Computed values

compound, space group, case, functional, remark, "local moment on the Fe atom (charge +1, in its PAW sphere) [μB]", "local moment on the Fe atom (charge 0, in its PAW sphere) [μB]"
Zn4SeS3, P-43m, "interstitial Fe, an ordered alloy", r2SCAN, a lower state may be missing, 2.71, 2.23